DFT results

Compound  Space group  Case  Method  Mean density of states in a window of roughly ±0.2 eV centred on EF [states/eV per atom]
LuYNi2In  Amm2  (010) surface, 5.7 Å film  DFT-PBEsol  0.798
TiSnSe4  P2/m  sheet, 2 layers  DFT-PBE  0.222
AuCd  P-6m2  (11-20) surface, 7.6 Å film  DFT-PBEsol  0.449
C49 TiSi2  Cmcm  (100) surface, 8.9 Å film  DFT (r2SCAN)  0.542